## zinc-blende GaAs (F-43m), N on As's site next to a vacancy of As, charge 0, spin 1/2, about C1 symmetry, nucleus: As with 4 Ga at 2.43 to 2.56 Å, 2.56 Å from the atom with the most spin
r²SCAN on HSE06 geometries results
remark: this charge is never the stable one
⁷⁵As nuclear quadrupole coupling constant: 24.8 MHz
Voronoi spin population of the atom: 0.069 electrons